## theta-Al2O3 in C2/m, vacancy of O next to a vacancy of O, charge -1, spin 1/2, on the O site with 3 Al at a mean 1.83 Å and the O site with 3 Al at a mean 1.79 Å, about C1 symmetry, nucleus: Al with 3 O at 1.81 to 1.91 Å, 2.93 Å from the atom with the most spin
PBEsol on HSE06 geometries results
quadrupole coupling eQVzz/h of ²⁷Al: -10.4 MHz
net spin on the atom (in its Voronoi cell): 0.134 electrons

## zincblende GaAs in F-43m, #216, B-for-Ga substitution next to a vacancy on the Ga sublattice, charge -1, spin 1, about Cs symmetry, nucleus: Ga with 4 As at 2.44 to 2.50 Å, 4.32 Å from the atom with the most spin, mean of 2 alike
DD-PBE0 on HSE06 geometries results
net spin on the atom (in its Voronoi cell): 0.010 electrons

## TS3 for V–O cleavage by HF in the V2O5 cluster model VO(OH)2-OVO(OH)2 in aqueous solution, 3 further explicit waters, etchant at 1 mol/L, a path on which the metal first binds the new group; at this point: V-O breaks
ωB97M-V/SMD//B3LYP-D4 results
V-O Wiberg bond order (bond to the leaving group): 0.10
intrinsic atomic orbital charge on the central V: 1.47 e
intrinsic atomic orbital charge on the leaving O: -0.74 e

## zincblende AlAs, C-for-As substitution next to an O-for-As substitution, charge 0, Cs symmetry, local vibrational mode: the 10th highest of 12 found about its light atoms, mostly of atoms other than the defect's C and O, in a phonon gap
DFT (r2SCAN) results
remark: its lab check passed, but had no case like this; further local modes may be missing
isotope shift of the harmonic wavenumber (¹³C in place of ¹²C at the defect's C): -0.9 cm-1

## p(2×2)-O on Ir(111) at a quarter monolayer in fcc hollows, band of the antisymmetric C-H stretch of CH2 bonded to C and Ir (one mode per cell) at the reacting site after the step Ru(EtCp)2 → C14H17Ru* + H* (Ru(EtCp)2 dissociates at a C-H bond of an ethyl's CH3), 1.0 nm² surface cell
r²SCAN+rVV10 results
remark: such values missed their lab check in r2SCAN+rVV10; the product may have lower forms
harmonic wavenumber: 3065 cm-1
anharmonic wavenumber (Morse estimate): 2931 cm-1
harmonic wavenumber with D in place of H: 2272 cm-1

## one Pb adatom on Si(111):Cl (one Cl on each surface Si)
r²SCAN+rVV10 results
remark: this method missed its lab check on barriers; may depend on the cell and k-mesh
hopping diffusion barrier in the easiest direction: 0.308 eV

## m-ZrO2, S-for-O substitution, q = +3, S = 1/2, 3-fold coordinated O site with a mean Zr–O distance of 2.09 Å, approximate C1 symmetry
r²SCAN on HSE06 geometries results
remark: this charge is never the stable one
net spin on all the O atoms: 0.46 electrons
net spin on all the S atoms: 0.51 electrons
net spin on all the Zr atoms: 0.04 electrons

## amorphous InGa3Zn2O8 with an amorphous HfO2 overlayer, Ga vacancy with added 2 H (charge -1; 2.9 Å into the amorphous InGa3Zn2O8 from the interface; nearest its centre are H at 1.0 Å, H at 1.1 Å and O at 1.7 Å) in a stack
PBEsol on HSE06 geometries results
remark: atoms' shifts narrowly missed their lab check; one small model of the interface; includes a wider rearrangement of the stack
initial-state O 1s binding-energy shift caused by the defect (one atom 4.1 Å from the defect's centre): 0.06 eV

## bare Ge(100) in the p(2×2) buckled-dimer reconstruction, O atom (in C5O5W; bonded to C; 1.7 Å above the adsorbate-free surface's top heavy atom; one of 4 alike) of reacted W(CO)6 (split into C5O5W (on Ge) and CO (on Ge)), adsorbed at an areal density of 0.78/nm²
r²SCAN on r²SCAN+rVV10 geometries results
remark: other products may be lower
Bader charge of O (ground state): -1.18 e
Bader charge of O (with the core hole, counting its charge): -0.73 e
adsorbate's gain of Bader electrons with the core hole (which overstates the charge transfer): 0.30
range of the initial-state O 1s shifts over the like atoms (highest less lowest): 0.11 eV

## bare tetragonal SrTiO3(001), SrO-ended, ordered monolayer of the phosphonic acid C12H27O3P (R-PO(OH)2 → RPO3H* + H*, R = dodecyl, H* on a surface anion)
optB88-vdW on rev-vdW-DF2 geometries results
remark: this kind of calculation missed its lab check; at one density or more, protons moved, so the layer isn't quite the equation's product; at one density or more, includes a rearrangement of the surface
packing density with the lowest energy per molecule (out of 2.2, 3.3 and 4.95): 2.20 molecules/nm²

## CoAl in Pm-3m, randomly placed interstitial C atoms, 6.1 per 100 lattice sites, begun with parallel moments
DFT-PBEsol results
remark: not fully relaxed
density of states at the Fermi level: 0.48 states/(eV atom)

## amorphous indium-gallium oxide (1:2 In:Ga), O atom (bonded to 1 In and 2 Ga; 2.74 Å from the defect) at an O vacancy holding two H (charge 0; as two H on metals; the missing O was bonded to 2 Ga; nearest metals Ga at 1.7 Å, Ga at 1.9 Å, Ga at 2.6 Å, In at 3.4 Å and In at 3.5 Å)
DFT (r2SCAN) results
remark: such values missed their lab check; a learned potential made the glass; includes a lasting rearrangement of the glass
quadrupole coupling C_Q of ¹⁷O: 5.48 MHz
field-gradient asymmetry η: 0.52

## amorphous gallium-zinc oxide (1:5 Ga:Zn), Zn atom (bonded to 4 O; 3.92 Å from the defect) at interstitial H (charge -1; as H on metal; nearest metals Zn at 1.6 Å, Zn at 1.7 Å, Zn at 3.1 Å, Zn at 3.5 Å and Ga at 3.5 Å)
DFT (r2SCAN) results
remark: such values missed their lab check; a learned potential made the glass; usually not the lowest form at this charge; includes a lasting rearrangement of the glass
quadrupole coupling C_Q of ⁶⁷Zn: -32.0 MHz
field-gradient asymmetry η: 0.18

## w-AlN, Ca-for-Al substitution next to a Sc-for-Al substitution, charge 0, spin 1/2, about C1 symmetry, nucleus: Al with 4 N at 1.85 to 1.93 Å, 1.93 Å from the atom with the most spin
r²SCAN on HSE06 geometries results
quadrupole coupling eQVzz/h of ²⁷Al: 9.03 MHz
net spin on the atom (in its Voronoi cell): -0.002 electrons

## Zr at the coincidence interface of Ir(111) with Ta-terminated WC-type TaN(0001), one solute atom per 1.02 nm², matched at 16:13 surface cells, rotated by 13.9°, TaN strained by 2.7% and 2.7%
DFT (r2SCAN) results
remark: this method missed its lab check; an idealized interface, with no sites tried inside the TaN; the host has moments that may be an artifact; the conductor would break within itself first
Rice-Wang change in the work of separation per solute atom (negative if embrittling) (solute on the Ir fracture surface): -0.65 eV
change in the work of separation per area (solute on the Ir fracture surface): -0.10 J/m²

## reaction Ni(iPr-amd)2(g) + SiH2Cl2(g) → NiSi(s) + 2 CH3CH(CH3)NCHCH3(g) + 2 CH3CN(g) + C2H2(g) + 2 H2(g) + 2 HCl(g), iPr-amd: N,N'-diisopropylacetamidinate
rev-vdW-DF2 results
remark: this method missed its lab check, putting depositions too far uphill
electronic reaction energy: 5.75 eV
reaction free energy with each gas at 1 bar (200 °C): -0.30 eV
reaction free energy with each gas at 1 bar (300 °C): -1.37 eV
reaction free energy with each gas at 1 bar (400 °C): -2.45 eV